{"formula": "β-Si3N4", "experiment": "Si3N4 (amorphous): electron mass 0.5 m_e (film, approximate value)", "xc": "PBEsol", "electron effective mass [m_0]": 0.49}